First-principles data

A neutral Zn vacancy defect (VZn) (13-fold site) in BaLa₂Zn₃ (P4/mmm) (vs. pure elements, 24 atoms/cell) was studied in PBEsol, where its defect formation energy equals 0.80 eV.
Within PBEsol, neutral Nb on the Ti site (NbTi) in ordered TiTa₂.₅Nb₀.₅ (I4/mmm) (vs. pure elements, 32 atoms/cell) is found to have a defect formation energy of -0.22 eV.
Neutral S on the Se site (SSe) (site 2 of 3) in TaW₃S₂Se₆ (P6̄m2) (vs. pure elements, 48 atoms/cell) was studied in LDA (remark: doubtful: it includes the strain energy of another functional's geometry), where its defect formation energy equals -0.53 eV.
Neutral interstitial Ca (Caᵢ) in Ca₂Pt₄GaSn₃ (P4̄m2) (vs. pure elements, 30 atoms/cell) was studied in r2SCAN, where its defect formation energy equals 1.27 eV.
A neutral P vacancy defect (VP) (site 2 of 3) in ordered GaP₀.₇₅Sb₀.₂₅ (R3m) (vs. pure elements, 32 atoms/cell) was studied in HSE06 (remark: doubtful: it includes the strain energy of another functional's geometry), where its defect formation energy equals 3.58 eV.
Within HSE06, a neutral Ni interstitial in AgNiTe2 (R-3m) (28-atom cell, from the pure elements) (remark: doubtful: it includes the strain energy of another functional's geometry) is found to have a defect formation energy of -0.23 eV.
Within MS2, a neutral As vacancy defect (VAs) (site 2 of 5) in In₃Ga₃PAs₅ (Pm) (vs. pure elements, 24 atoms/cell) (remark: doubtful: it includes the strain energy of another functional's geometry) is found to have a defect formation energy of 3.10 eV.
Neutral Al on the Y site (AlY) in Y₂Cu₃Zn₄Al (P4̄m2) (vs. pure elements, 40 atoms/cell) was studied in PBEsol (remark: doubtful: it relaxed to a cell whose proportions differ from the given one's by over 8%), where its defect formation energy equals 1.90 eV.
Within r2SCAN, a neutral Sn vacancy in Hf5C3Sn2 (C2/m) (30-atom cell, from the pure elements) is found to have a defect formation energy of 2.55 eV.
A neutral Mg vacancy (10-fold site) in Mg9LaSc2 (C2/m) (36-atom cell, from the pure elements) was studied in HSE06 (remark: doubtful: it includes the strain energy of another functional's geometry), where its defect formation energy equals 1.03 eV.
Within r2SCAN+D3(BJ), neutral interstitial S (Sᵢ) in BSF (Amm2) (vs. pure elements, 24 atoms/cell) is found to have a defect formation energy of 0.97 eV.
A neutral Zn vacancy (site 4 of 5) in Cd3Zn5S5Se3 (Cm) (32-atom cell, from the pure elements) was studied in HSE06 (remark: doubtful: it includes the strain energy of another functional's geometry), where its defect formation energy equals 5.00 eV.